First-principles data

r²SCAN run on LiAl(TeO3)2 in P21/c finished: magnetic moment = 0.00 μB/atom
r²SCAN run on YMgPb in P63/mmc finished: mean atomic volume = 25.7 A^3/atom
r²SCAN run on SrCu2Sb2 in P4/nmm finished: width of the spectral range with hyperbolic behavior = 0.54 eV, chroma C* = 11, perceptual lightness L* = 69, CIE a* = -3, CIE 1976 colour parameter b* = -10, lowest plasma energy ħω_p over all polarisations = 2.50 eV
r2SCAN, of the electrons alone, at long wavelengths run on Pb2CuIn3Se7 in Cm finished: index of refraction (n) = 3.496, Δn = 0.287
r2SCAN+rVV10, from the optical spectrum run on 1T-TiTe2 finished: intraband plasma frequency = 2.75 eV
r2SCAN+rVV10 run on GeSi in P63mc finished: formation energy = 0.02 eV per atom
r²SCAN run on K3Lu2Zn5Ge5 in P-6m2 finished: calculated E_gap = 0.00 eV
phonons alone in r2SCAN, at 300 K run on Zr3As2S in R-3m finished: electron mean free path λ at 300 K (r2SCAN) = 6.7 nm
HSE run on TlYS2 in R-3m finished: calculated E_gap = 2.07 eV
r2SCAN+rVV10 run on MnPSe3 in R-3 finished: mean atomic volume = 23.4 A^3/atom
r²SCAN run on CoSbTe in Pmn21 finished: solar absorptance α_s (flat surface) = 49 %, −ε′/ε″ (633 nm) = 0.00, optical reflectivity at a wavelength of 633 nm = 52 %, visible light transmittance of a film 10 nm thick = 16 %, polarization contrast in reflectance at 633 nm = 2 points, average interband ε_2 from 800 to 2500 nm = 8.2
r²SCAN run on Na3AuO in Pm-3m finished: DOS effective mass of electrons m_de = 0.65 m₀, electron effective mass in the lightest direction = 0.29 m₀, heaviest principal electron mass = 0.29 m₀, energy separation to the next conduction band at the CBM = 4.27 eV, hole density-of-states effective mass = 2.67 m₀, smallest principal effective mass of holes = 1.30 m₀
G0W0 from r2SCAN, before the exciton run on rhombohedral CsGeCl3 in R3m finished: calculated G0W0 band gap without excitonic effects = 3.37 eV
r2SCAN+rVV10 run on TlI3 in Pnma finished: formation energy = -0.38 eV per atom
anisotropic Eliashberg theory in PBEsol run on TiTc3 in Fm-3m finished: superconducting transition temperature from anisotropic Eliashberg theory = 12.6 K; vs experiment: Ti0.25Tc0.75 (alloy, bcc, Im-3m): superconducting temperature 5.1 K (polycrystal, as-cast, inductive)
r²SCAN run on α-NaAsF6 finished: magnetic moment = 0.00 μB/atom
DD-r2SCANH with spin-orbit coupling run on YCuS2 in Pnma finished: calculated E_gap = 2.80 eV
perturbation theory for the dielectric response (r2SCAN) run on KScSeS in P2/m finished: high-frequency dielectric constant ε_∞ used in the polaron model = 5.48
r²SCAN run on KAg3O2 in Ima2 finished: magnetic moment = 0.00 μB/atom
r²SCAN run on Cs3BeI4Br in I4/mcm finished: formation energy = -1.50 eV per atom
r2SCAN+rVV10 run on Li4SbBr in I41/a finished: mean atomic volume = 23.2 A^3/atom
r2SCAN+rVV10 run on LiInSiSe4 in P2221 finished: calculated E_gap = 1.84 eV
r2SCAN+rVV10 run on ZrSe in P63/mmc finished: formation energy = -1.34 eV per atom
r²SCAN run on SrMg2N2 in P63/mmc finished: r2SCAN-calculated ε_inf = 5.38
r²SCAN run on Rb2Sn2O3 in R-3m finished: static relative permittivity = 9.0
GGA-PBEsol run on BaTi3Se6 in P-31m finished: formation energy = -1.37 eV per atom
the Bethe-Salpeter equation (on r2SCAN's bands) run on vacancy-ordered double perovskite Rb2TiCl6 in Fm-3m finished: BSE binding energy of the lowest singlet exciton = 1.764 eV, splitting between the lowest singlet and the lowest bright exciton = 433 meV, total oscillator strength of the lowest bright exciton = 0.87 per nm³, singlet–triplet exchange splitting of the lowest exciton = 171.0 meV
r2SCAN+rVV10 run on Ba2CuSbI2 in R3m finished: formation energy = -1.38 eV per atom
HSE run on MgBe4S5 in I-4 finished: calculated minimum direct band gap = 4.66 eV
r²SCAN run on Pd3IrTe4 in P-3m1, wavelength: 633, thickness: 10 finished: lowest plasma energy ħω_p over all polarisations = 4.25 eV, second-largest principal plasma energy ħω_p as a fraction of the largest = 0.89, optical reflectivity at a wavelength of 633 nm = 68 %, −ε′/ε″ (633 nm) = 0.84, perceptual lightness L* = 83, CIE a* = 0.00
r2SCAN+rVV10 run on Li2CuVS4 in P-42m finished: calculated Kane energy at the minimum direct band gap = 0.01 eV
HSE run on Rb6(TeO3)TeF2 in P3m1 finished: calculated E_gap = 3.02 eV